Compound, Space group, Functional, Result
orthorhombic MnNiCuSe4, Imma, r2SCAN, "electrons per atom (filled shells, Se 4p) 4.6; band centre from the Fermi level (filled shells, Se 4p) -3.56 eV"
triclinic NpHgAg2O6, P-1, r2SCAN, "electrons per atom (filled shells, Np 5f) 3.6; band centre from the valence band top (filled shells, Np 5f) -2.72 eV; electrons per atom (filled shells, O 2p) 4.6; band centre from the valence band top (filled shells, O 2p) -3.31 eV"
tetragonal FeLaGeN, P4/nmm, r2SCAN, "electrons per atom (filled shells, La 5d) 1.6; band centre from the Fermi level (filled shells, La 5d) -3.14 eV; electrons per atom (filled shells, La 4f) 0.2; band centre from the Fermi level (filled shells, La 4f) -2.28 eV; electrons per atom (filled shells, Fe 3d) 6.8; band centre from the Fermi level (filled shells, Fe 3d) -2.51 eV"
Rb3Ce2PuSe6, C2/m, r²SCAN+rVV10, "electrons per atom (filled shells, Pu 5f) 5.3; band centre from the valence band top (filled shells, Pu 5f) -1.13 eV; electrons per atom (filled shells, Se 4p) 4.8; band centre from the valence band top (filled shells, Se 4p) -2.68 eV"
monoclinic PaIn2NaTe4, P2/m, r²SCAN+rVV10, "electrons per atom (filled shells, Te 5s) 1.7; band centre from the Fermi level (filled shells, Te 5s) -11.13 eV; electrons per atom (filled shells, Te 5p) 4.4; band centre from the Fermi level (filled shells, Te 5p) -2.67 eV"
Sc2Pd2Bi, P4/mbm, r2SCAN, "electrons per atom (filled shells, Sc 3d) 1.8; band centre from the Fermi level (filled shells, Sc 3d) -2.34 eV; electrons per atom (filled shells, Pd 4d) 9.3; band centre from the Fermi level (filled shells, Pd 4d) -3.58 eV; electrons per atom (filled shells, Bi 6s) 1.8; band centre from the Fermi level (filled shells, Bi 6s) -11.40 eV"
trigonal AlSiSe3, P-31m, r²SCAN+rVV10, "electrons per atom (filled shells, Al 3p) 1.7; electrons per atom (filled shells, Si 3p) 2.4; electrons per atom (filled shells, Se 4p) 4.5; band centre from the valence band top (filled shells, Se 4p) -2.51 eV"
ZnSn2, Fm-3m, r2SCAN, "electrons per atom (filled shells, Zn 3d) 10; band centre from the Fermi level (filled shells, Zn 3d) -7.90 eV; electrons per atom (filled shells, Sn 5s) 1.7; band centre from the Fermi level (filled shells, Sn 5s) -6.97 eV; electrons per atom (filled shells, Sn 5p) 2.7; band centre from the Fermi level (filled shells, Sn 5p) -3.35 eV"